Simulation summary

Formula & System & Method & Remark & Energy change on reactant adsorption (adsorbed minus separated) [eV] & Energy of reaction ΔE_r (reactants and products both separated) [eV] & ΔE (separated reactants → adsorbed products, before desorption) [eV] & Energy required to desorb the gaseous product [eV] \\
\hline
α-cristobalite SiO2(101) with 4.9 single silanols per nm² & reaction O-In(NMe2)2* + H2O → O-In(NMe2)(OH)* + HNMe2 (co-reactant's ligand exchange; following O-H* + In(NMe2)3 → O-In(NMe2)2* + HNMe2; the grafted In is bonded to one O and one OH of the surface), 1.63 nm² cell & HSE06-D3(BJ)//r2SCAN+rVV10 & not checked against measurements; the starting surface has a lower form & -0.75 & -0.16 & -0.94 & 0.78 \\